{"formula": "Ge4CuSSe4", "sg": "R3m", "xc": "HSE06", "density of states within about 0.2 eV of the Fermi energy [states/eV per atom]": 0.229}
{"formula": "MgTi2Cr", "sg": "P4/mmm", "case": "in the MgTi2Mo lattice", "xc": "PBEsol", "density of states within about 0.2 eV of the Fermi energy [states/eV per atom]": 1.130, "average electron speed at the Fermi level [10⁵ m/s]": 2.067}
{"formula": "CoPdSi", "sg": "F-43m", "case": "in the IrPdSi lattice", "xc": "r2SCAN+rVV10", "density of states within about 0.2 eV of the Fermi energy [states/eV per atom]": 0.550, "average electron speed at the Fermi level [10⁵ m/s]": 4.945, "spin polarisation in the vicinity of the Fermi level [%]": -57.85, "maximum site-projected spin moment [Bohr magnetons]": 0.557}
{"formula": "WReS4", "sg": "P-6m2", "xc": "LDA", "density of states within about 0.2 eV of the Fermi energy [states/eV per atom]": 0.608}
{"formula": "Cu3Te2", "sg": "P4mm", "case": "in the Ag3Te2 lattice", "xc": "AM05", "remark": "doubtful: a control may not isolate what it is meant to, or may not be quite as described", "density of states within about 0.2 eV of the Fermi energy [states/eV per atom]": 0.469}
{"formula": "SrCu2Si2", "sg": "I4/mmm", "xc": "WC", "density of states within about 0.2 eV of the Fermi energy [states/eV per atom]": 0.324}
{"formula": "Y2AlSi2", "sg": "Immm", "case": "+0.5% biaxial strain in the (001) plane", "xc": "MS2", "density of states within about 0.2 eV of the Fermi energy [states/eV per atom]": 0.457}
{"formula": "TaWS3Te", "sg": "P3m1", "xc": "rVV10", "density of states within about 0.2 eV of the Fermi energy [states/eV per atom]": 0.476}